Calculated properties

ωB97M-V/SMD//B3LYP-D4 with no outer waters and a literature proton hydration energy gives the aqueous equilibrium HS⁻ ⇌ S²⁻ + H⁺ (ligand, in any protonation state: sulfide) (remark: this method missed its lab check; the method's mean absolute error on like measurements is 3.0 log units) a −log K_a at 25 °C of 39.9 and a ΔG°_rxn(25 °C) of 227.7 kJ mol⁻¹.
r2SCAN on r2SCAN+rVV10 geometries predicts that a Xe atom (in FXe; bonded to F, and to O of the surface) of reacted XeF2 (split into FXe (on O) and F (on Si)) on amorphous SiO2 with 4.1 OH per nm² (coverage 0.69 per nm²) (remark: one small patch, and a learned potential made the glass; the surface is metastable, as it has a lower form; other products may be lower) has a ground-state partial charge on Xe from Bader analysis of 1.12 e.